DFT results

Compound	System	Method	Remark	Quadrupole coupling constant C_Q of ¹¹⁵In [MHz]
amorphous InGaZnO4 (cooled at 3 K/ps)	In atom (bonded to 6 O; to 5 O without the defect; 3.10 Å from the defect) at an O vacancy holding one H (charge +1; as H on metal; the missing O was bonded to 3 In and 1 Zn; nearest metals Zn at 2.0 Å, In at 2.0 Å, In at 2.7 Å, In at 3.1 Å and Ga at 3.3 Å)	HSE06 on r2SCAN geometries	such values missed their lab check, which had only other elements; a learned potential made the glass	272